Relaxed structures from a DFT study of these cases:
- solid Eu(diglyme)(hfac)3; molecular crystal, an ordered model of a disordered crystal
- gaseous Eu(diglyme)(hfac)3; an ordered model of a disordered crystal

They can include metastable forms, forms that only their symmetry keeps from distorting, and reference structures, such as a clean host or a free molecule. Many lattices were held, and may come from another functional.

The crystal (EuC21H17O9F18), relaxed in rev-vdW-DF2 with the lattice free:
{"group": "P2_1/c", "cell": {"a": 9.786, "b": 15.353, "c": 20.262, "beta": 103.47}, "sites": [["C", "4e", 0.0039, 0.1685, 0.2042], ["C", "4e", 0.0634, 0.5301, 0.8906], ["C", "4e", 0.0742, 0.1815, 0.1441], ["C", "4e", 0.1346, 0.6381, 0.3093], ["C", "4e", 0.1409, 0.5199, 0.0776], ["C", "4e", 0.1715, 0.6464, 0.6586], ["C", "4e", 0.1918, 0.7277, 0.5569], ["C", "4e", 0.2029, 0.6274, 0.2562], ["C", "4e", 0.2172, 0.511, 0.9001], ["C", "4e", 0.2313, 0.5724, 0.7084], ["C", "4e", 0.2332, 0.66, 0.6034], ["C", "4e", 0.238, 0.1493, 0.9845], ["C", "4e", 0.2572, 0.0498, 0.9921], ["C", "4e", 0.2802, 0.742, 0.5038], ["C", "4e", 0.3104, 0.1765, 0.824], ["C", "4e", 0.3135, 0.2066, 0.5283], ["C", "4e", 0.3288, 0.2028, 0.0309], ["C", "4e", 0.3603, 0.603, 0.2757], ["C", "4e", 0.3759, 0.0925, 0.3716], ["C", "4e", 0.3826, 0.1758, 0.3336], ["C", "4e", 0.4128, 0.1543, 0.585], ["Eu", "4e", 0.067, 0.1921, 0.3775], ["F", "4e", 0.0048, 0.1421, 0.0858], ["F", "4e", 0.0827, 0.2314, 0.6308], ["F", "4e", 0.1264, 0.5206, 0.7202], ["F", "4e", 0.1428, 0.0121, 0.0074], ["F", "4e", 0.2037, 0.7234, 0.9453], ["F", "4e", 0.2079, 0.1501, 0.1593], ["F", "4e", 0.273, 0.0141, 0.9326], ["F", "4e", 0.2994, 0.6071, 0.7696], ["F", "4e", 0.3251, 0.5205, 0.6872], ["F", "4e", 0.3427, 0.6684, 0.4881], ["F", "4e", 0.356, 0.1437, 0.64], ["F", "4e", 0.372, 0.0262, 0.0412], ["F", "4e", 0.3857, 0.6991, 0.0294], ["F", "4e", 0.395, 0.5484, 0.2291], ["F", "4e", 0.4007, 0.564, 0.3374], ["F", "4e", 0.4372, 0.0729, 0.5629], ["F", "4e", 0.4402, 0.6767, 0.2777], ["F", "4e", 0.46, 0.6934, 0.8926], ["H", "4e", 0.0122, 0.5411, 0.8365], ["H", "4e", 0.0495, 0.5889, 0.9197], ["H", "4e", 0.132, 0.0341, 0.5411], ["H", "4e", 0.1857, 0.5777, 0.0591], ["H", "4e", 0.1897, 0.623, 0.361], ["H", "4e", 0.2065, 0.5006, 0.1273], ["H", "4e", 0.2402, 0.1304, 0.8411], ["H", "4e", 0.2686, 0.5023, 0.9543], ["H", "4e", 0.2686, 0.5644, 0.8788], ["H", "4e", 0.2755, 0.1868, 0.7688], ["H", "4e", 0.3163, 0.6163, 0.5966], ["H", "4e", 0.3372, 0.1673, 0.2789], ["H", "4e", 0.41, 0.1735, 0.0705], ["H", "4e", 0.419, 0.1513, 0.8367], ["H", "4e", 0.4256, 0.0991, 0.4261], ["H", "4e", 0.4296, 0.0405, 0.3499], ["H", "4e", 0.4933, 0.1965, 0.3412], ["O", "4e", 0.0014, 0.5434, 0.0843], ["O", "4e", 0.0743, 0.6887, 0.6751], ["O", "4e", 0.0813, 0.1893, 0.261], ["O", "4e", 0.0954, 0.7166, 0.0545], ["O", "4e", 0.1391, 0.1722, 0.9355], ["O", "4e", 0.1532, 0.638, 0.1934], ["O", "4e", 0.2261, 0.1615, 0.4861], ["O", "4e", 0.23, 0.069, 0.3644], ["O", "4e", 0.3046, 0.2423, 0.3594]]}

A free molecule (21 C, 1 Eu, 18 F, 17 H and 9 O atoms), relaxed in rev-vdW-DF2:
66
pbc="F F F"
H 2.74 -3.477 -2.241
H -2.056 -3.334 2.422
H -3.514 2.857 1.869
H -1.579 -1.052 -2.659
H -1.305 -0.195 -4.219
H -2.252 0.601 -2.899
H 1.598 1.535 3.338
H 3.317 1.079 2.999
H 2.005 -0.153 2.882
H -0.692 2.457 -2.833
H 0.189 1.697 -4.211
H 3.322 2.845 1.507
H 1.566 3.199 1.365
H 2.245 1.495 -2.82
H 1.685 3.206 -2.925
H 3.375 1.976 -0.82
H 2.796 3.688 -0.768
F 4.418 -0.259 -2.824
F 5.03 -0.934 -0.824
F 4.844 -2.385 -2.462
F -0.868 -3.966 -2.834
F -0.42 -4.728 -0.821
F 0.997 -5.069 -2.465
F 1.198 -2.545 4.009
F 1.517 -3.939 2.339
F -0.232 -4.173 3.648
F -4.259 -3.073 1.64
F -4.162 -2.253 -0.396
F -4.573 -0.925 1.307
F -0.809 2.599 4.379
F -2.998 2.575 4.179
F -1.893 0.686 4.367
F -4.505 3.664 -0.136
F -4.057 2.194 -1.705
F -2.895 4.054 -1.58
O 2.301 -0.409 -1.005
O -0.006 -1.969 -1.095
O 0.538 -1.418 1.571
O -1.955 -0.725 0.349
O -0.594 1.247 1.951
O -1.503 1.855 -0.598
C 2.171 -2.659 -1.808
C -1.57 -2.52 1.893
C -2.638 2.378 1.443
C 2.805 -1.443 -1.53
C 0.798 -2.817 -1.569
C -0.201 -2.309 2.088
C -2.337 -1.71 1.042
C -1.664 1.828 2.287
C -2.455 2.371 0.055
O -0.185 0.452 -2.581
O 2.084 1.177 1.327
O 1.329 2.244 -1.107
C 4.288 -1.275 -1.912
C 0.133 -4.163 -1.929
C 0.563 -3.257 3.034
C -3.846 -2.005 0.905
C -1.858 1.929 3.813
C -3.496 3.081 -0.834
C -1.415 -0.076 -3.128
C 2.263 0.899 2.733
C 0.114 1.756 -3.11
C 2.384 2.543 1.008
C 1.438 2.198 -2.545
C 2.564 2.645 -0.484
Eu 0.176 0.209 -0.076

A free molecule (21 C, 1 Eu, 18 F, 17 H and 9 O atoms), relaxed in rev-vdW-DF2:
66
pbc="F F F"
H -3.603 1.428 3.043
H -3.276 -0.619 -3.169
H 2.97 -2.338 -3.139
H -1.113 -2.614 1.623
H -0.322 -3.072 3.174
H 0.537 -3.333 1.604
H 1.649 2.933 -2.185
H 1.179 4.316 -1.115
H -0.056 3.115 -1.647
H 2.373 -1.921 2.305
H 1.558 -1.753 3.905
H 2.884 3.621 0.276
H 3.245 1.99 -0.387
H 1.38 0.711 3.583
H 3.093 0.154 3.491
H 1.926 2.616 2.336
H 3.645 2.111 2.092
F -2.573 3.208 4.241
F -0.465 2.642 4.505
F -1.029 4.098 2.959
F -4.03 -2.065 1.967
F -4.699 -0.794 0.303
F -5.166 -0.229 2.374
F -2.511 3.026 -2.914
F -3.917 2.411 -1.34
F -4.103 1.582 -3.365
F -3.02 -2.933 -3.538
F -2.134 -3.844 -1.748
F -0.858 -3.32 -3.46
F 0.968 0.288 -4.717
F 2.856 1.245 -4.125
F 2.867 -0.793 -4.947
F 3.649 -4.171 -1.782
F 1.991 -4.478 -0.374
F 3.843 -3.509 0.305
O -0.465 1.58 1.917
O -1.977 -0.521 0.878
O -1.347 1.237 -1.179
O -0.675 -1.533 -1.296
O 1.396 0.347 -1.939
O 1.825 -1.668 -0.078
C -2.751 1.111 2.447
C -2.461 -0.45 -2.472
C 2.473 -1.742 -2.38
C -1.537 1.798 2.552
C -2.866 -0.013 1.616
C -2.247 0.842 -1.981
C -1.65 -1.533 -2.097
C 1.989 -0.468 -2.702
C 2.368 -2.229 -1.072
O 0.374 -1.341 2.24
O 1.219 2.454 -0.187
O 2.204 0.661 1.671
C -1.42 2.948 3.572
C -4.209 -0.771 1.573
C -3.208 1.965 -2.417
C -1.931 -2.916 -2.721
C 2.18 0.059 -4.139
C 2.975 -3.609 -0.745
C -0.159 -2.682 2.156
C 0.991 3.259 -1.365
C 1.655 -1.322 2.891
C 2.571 2.561 0.281
C 2.103 0.111 3.002
C 2.616 2.042 1.693
Eu 0.226 0.115 0.147
